Crystal & Theory & Remark & E$_{ad}$ at the lower side of the step edge (isolated-atom reference, negative = stable) [eV] \\
\hline
single Al adatom at a close-packed step on vicinal Ir(100) & RPBE & the same calculation in r2SCAN+rVV10 missed its lab check on metal adatoms & -5.274 \\
single Nb adatom at a close-packed step on vicinal Mo(110) & r2SCAN+rVV10 & this method missed its lab check on metal adatoms; the slab's magnetism may be an artefact & -6.794 \\
single Ir adatom at a close-packed step on vicinal Pt(100) & RPBE & the same calculation in r2SCAN+rVV10 missed its lab check on metal adatoms; the adatom is metastable, as it's lower once it enters or rearranges the surface; functionals disagree on its spin & -5.299 \\
single ruthenium adatom at the W-substituted A step (square microfacet) of Ru(0001), W in every third edge site & r2SCAN+rVV10 & this method missed its lab check on metal adatoms; the slab's magnetism may be an artefact; the added element's arrangement is assumed & -6.511 \\
lone Cu adatom at a square-microfaceted A step on Mg(0001) & RPBE & the same calculation in r2SCAN+rVV10 missed its lab check on metal adatoms; the adatom is metastable, as it's lower once it enters or rearranges the surface & -2.812 \\
adsorbed Pd monomer at a type-B step (triangular microfacet) on Al(111) & DFT-PBEsol & the same calculation in r2SCAN+rVV10 missed its lab check on metal adatoms; the adatom is metastable, as it's lower once it enters or rearranges the surface & -5.652 \\
a single Pd adatom at an A step (with a square microfacet) of Hf(0001) & r2SCAN+rVV10 & this method missed its lab check on metal adatoms; the program warned about an electronic state; the slab's magnetism may be an artefact & -6.075 \\
lone Al adatom at a square-microfaceted A step on Ni(111) & r2SCAN+rVV10 & this method missed its lab check on metal adatoms & -5.040 \\
lone Pd adatom at a square-microfaceted A step on Rh(111) & RPBE & the same calculation in r2SCAN+rVV10 missed its lab check on metal adatoms & -3.371 \\
lone Mg adatom at a square-microfaceted A step on Pd(111) & DFT-PBEsol & the same calculation in r2SCAN+rVV10 missed its lab check on metal adatoms & -3.772 \\